SCAN gives ScInN2 (scandium indium nitride) (P4/mmm, no. 123) (under 6 GPa pressure) (remark: doubtful) a hole effective mass (harmonic mean over directions) of 0.506 m₀.

DFT-PBEsol gives nitratine (NaNO3) (R-3c) (at 5 GPa) (remark: doubtful) a hole effective mass (harmonic mean over directions) of 6.320 m₀.

DFT-PBEsol predicts that ZnSiN2 (P3m1, no. 156) (-1% (10-10) biaxial strain) has a hole effective mass (harmonic mean over directions) of 0.647 m₀, a VRH shear modulus G of 94.33 GPa, a polycrystalline Young's modulus (Hill) of 244.4 GPa, a ΔE vs. the undeformed cell of 2.880 meV per atom and an average in-plane stress (tensile positive) of -3.941 GPa.

DFT (LDA) predicts that Cu2InGaO4 (copper indium gallium oxide) (R-3m, no. 166) (remark: doubtful) has a hole effective mass (harmonic mean over directions) of 1.112 m₀.